We ran r2SCAN+rVV10 with HSE06 band edges on NiSi$_{2}$(110) [Fm$\bar{3}$m]/SiS$_{2}$(010) [Ibam] (remark: this method failed a lab check: a barrier's change between two metals on one substrate) and found that its electron barrier is 1.39 eV and its hole barrier is 2.49 eV.
When Y$_{3}$Ge$_{5}$(001) [Fdd2]/ThOSe(001) [P4/nmm] is calculated with r2SCAN+rVV10 with HSE06 band edges (remark: this method failed a lab check: a barrier's change between two metals on one substrate), the electron barrier is -0.10 eV and the hole barrier is 1.41 eV.